Crystal	Space group	System	Theory	IP [eV]
YAl3O6	C2/c	(100) surface, 9.6 Å film	r2SCAN+D3(BJ)-ATM	5.14